At the r2SCAN+rVV10 level, the (001) facet of Sn15HfH64 (P1) shows an E_surf of 0.08 J/m².
According to DFT-r2SCAN, the (131) facet of HfY5N6 (C2/m) has an E_surf of 1.22 J/m².
According to DFT-r2SCAN, the (010) facet of W8TaSn7O32 (P1) has an E_surf of 0.45 J/m².
According to r2SCAN+rVV10, the (110) facet of CsI4 (P2_1/c) has an E_surf of 0.20 J/m².
At the DFT-r2SCAN level, the (010) facet of Ti5P3 (Pnma) shows an E_surf of 1.67 J/m².
At the r2SCAN+rVV10 level, the (22-1) facet of AlYSe3 (P2_1/c) shows an E_surf of 0.54 J/m².
According to DFT-r2SCAN, the (001) facet of SnIn8Zn7P8S8 (P1) has an E_surf of 0.65 J/m².
At the DFT-r2SCAN level, the (110) facet of CsBSe3 (P2_1/c) shows an E_surf of 0.13 J/m².
According to DFT-r2SCAN, the (100) surface of Ba3InN (C2/m) has an E_surf of 0.33 J/m².
According to DFT-r2SCAN, the (1-10) facet of Zr7HfSr8O24 (P-1) has an E_surf of 1.38 J/m².
According to DFT-r2SCAN, the (10-14) facet of GaYGe (P6_3/mmc) has an E_surf of 0.65 J/m².
According to DFT-r2SCAN, the (100) facet of Cu8Si (I4/mmm) has an E_surf of 1.71 J/m².
According to r2SCAN+rVV10, the (001) facet of HgAg2GeSe3S (Cm) has an E_surf of 0.37 J/m².
According to r2SCAN+rVV10, the (101) facet of Ba2AsS3I (Pnma) has an E_surf of 0.44 J/m².
According to DFT-r2SCAN, the (103) facet of Pt2ZrSi2 (I4/mmm) has an E_surf of 1.13 J/m².
According to DFT-r2SCAN, the (001) facet of GaNiSr2 (Amm2) (nonmagnetic calculation) has an E_surf of 0.37 J/m².